r²SCAN predicts that Cu2Ga2SiGeSe8 [C2] has a density of 5.034 g cm⁻³, a mean nearest-neighbor separation of 2.361 Å, a cell parameter a of 7.945 Å, a unit-cell parameter b of 10.44 Å, a c of 7.944 Å and a β (conventional cell) of 90.00 deg. HSE06 gives intermetallic TaTcIrAl [P-43m, no. 215] a computed energy band gap of 0.00 eV.